First-principles data

- amorphous ternary oxide containing indium and zinc in a mole ratio of 1 to 3, O atom (neighbours Zn at 1.98 Å (which has 3 O), Zn at 2.06 Å (4 O), In at 2.16 Å (5 O), Zn at 2.21 Å (4 O); 1.69 Å from the defect) at an O vacancy (charge +1; the missing O was bonded to 1 In and 3 Zn; nearest metals Zn at 1.6 Å, In at 2.1 Å, Zn at 2.1 Å, Zn at 2.5 Å and Zn at 3.1 Å): LAK on r²SCAN geometries (remark: a learned potential made the glass; it may ionize in a larger cell; this form is never the stable one in HSE06) s-projected atomic spin population (PAW sphere) 0.007 electrons, p-orbital spin population in the atom's PAW sphere 0.052 electrons
- amorphous ternary oxide containing indium and gallium in a mole ratio of 1 to 2, In atom (neighbours O at 2.07, 2.10, 2.11, 2.20 and 2.30 Å; nearest metal Ga at 3.10 Å; 2.27 Å from the defect) at an O vacancy (charge +1; the missing O was bonded to 1 In and 2 Ga; nearest metals Ga at 1.8 Å, Ga at 2.0 Å, In at 2.3 Å, In at 3.3 Å and Ga at 3.5 Å): LAK on r²SCAN geometries (remark: a learned potential made the glass; it may ionize in a larger cell; this form is never the stable one in HSE06) s-projected atomic spin population (PAW sphere) 0.006 electrons, p-orbital spin population in the atom's PAW sphere 0.003 electrons, n_d↑ − n_d↓ in the atom's PAW sphere 0.003 electrons
- amorphous ternary oxide containing indium and gallium in a mole ratio of 1 to 1, In atom (neighbours O at 2.07, 2.13, 2.13 and 2.18 Å; nearest metal Ga at 2.95 Å; 1.92 Å from the defect) at an O vacancy (charge +1; the missing O was bonded to 2 In and 1 Ga; nearest metals Ga at 1.7 Å, In at 1.9 Å, In at 2.7 Å, Ga at 3.1 Å and Ga at 3.2 Å): LAK on r²SCAN geometries (remark: a learned potential made the glass; this form is never the stable one in HSE06) s-projected atomic spin population (PAW sphere) 0.044 electrons, p-orbital spin population in the atom's PAW sphere 0.051 electrons, n_d↑ − n_d↓ in the atom's PAW sphere 0.013 electrons
- amorphous InGaZnO4 quenched at 3 K/ps, Ga atom (neighbours O at 1.84, 1.85, 1.85 and 1.88 Å; nearest metal Zn at 2.92 Å; 2.62 Å from the defect) at interstitial H (charge 0; as H on metal; nearest metals Zn at 1.7 Å, Ga at 2.1 Å, Ga at 2.6 Å, In at 2.9 Å and In at 3.3 Å): r2SCAN (remark: a learned potential made the glass; the structure isn't a minimum in HSE06; this form is never the stable one in HSE06) s-projected atomic spin population (PAW sphere) -0.002 electrons, p-orbital spin population in the atom's PAW sphere -0.003 electrons, n_d↑ − n_d↓ in the atom's PAW sphere -0.001 electrons
- amorphous indium gallium zinc oxide with an atomic ratio of In:Ga:Zn = 5:1:6, In atom (neighbours O at 2.09, 2.10, 2.12, 2.15 and 2.28 Å; nearest metal Zn at 3.01 Å; 4.16 Å from the defect) at interstitial H (charge 0; as H on metal; nearest metals Zn at 1.8 Å, Zn at 1.9 Å, In at 2.1 Å, Zn at 2.1 Å and In at 3.2 Å): HSE06 on r²SCAN geometries (remark: a learned potential made the glass; the structure isn't a minimum in HSE06; this form is never the stable one in HSE06) s-projected atomic spin population (PAW sphere) -0.002 electrons, p-orbital spin population in the atom's PAW sphere 0.002 electrons, n_d↑ − n_d↓ in the atom's PAW sphere 0.003 electrons
- amorphous In-Zn oxide (In:Zn = 2:1), In atom (neighbours O at 2.17, 2.17, 2.21, 2.21, 2.32 and 2.33 Å; H at 2.30 Å; nearest metal Zn at 3.21 Å; 2.3 Å from the defect) at interstitial H (charge 0; as H on metal; nearest metals Zn at 1.7 Å, In at 2.3 Å, Zn at 2.4 Å, Zn at 2.6 Å and In at 3.2 Å): HSE06 on r²SCAN geometries (remark: a learned potential made the glass; the structure isn't a minimum in HSE06; this form is never the stable one in HSE06) s-projected atomic spin population (PAW sphere) -0.005 electrons, p-orbital spin population in the atom's PAW sphere -0.002 electrons, n_d↑ − n_d↓ in the atom's PAW sphere 0.005 electrons
- amorphous indium gallium zinc oxide with an atomic ratio of In:Ga:Zn = 1:1:4, O atom (neighbours Ga at 1.86 Å (which has 3 O), Zn at 1.95 Å (4 O), Zn at 1.95 Å (4 O); 3.2 Å from the defect) at an O vacancy (charge +1; the missing O was bonded to 1 In, 1 Ga and 2 Zn; nearest metals Ga at 1.8 Å, Zn at 2.0 Å, In at 2.5 Å, Zn at 2.6 Å and Ga at 3.2 Å): LAK on r²SCAN geometries (remark: a learned potential made the glass; this form is never the stable one in HSE06) s-projected atomic spin population (PAW sphere) 0.005 electrons, p-orbital spin population in the atom's PAW sphere 0.063 electrons
- Ga2O3 with an amorphous structure, Ga atom (neighbours O at 1.83, 1.85 and 1.93 Å; nearest metal Ga at 3.07 Å; 1.91 Å from the defect) with the most spin in its sphere at an O vacancy (charge +1; the missing O was bonded to 3 Ga; nearest metals Ga at 1.9 Å, Ga at 2.3 Å, Ga at 2.5 Å, Ga at 2.7 Å and Ga at 2.9 Å): HSE06 on r²SCAN geometries (remark: a learned potential made the glass; the structure isn't a minimum in HSE06; this form is never the stable one in HSE06) s-projected atomic spin population (PAW sphere) 0.149 electrons, p-orbital spin population in the atom's PAW sphere 0.110 electrons, n_d↑ − n_d↓ in the atom's PAW sphere 0.006 electrons